ScFeCo$_2$Sb$_2$ [Pmn2$_1$, no. 31]; MACE-MPA-0 (machine-learned potential); bulk elastic modulus 117 GPa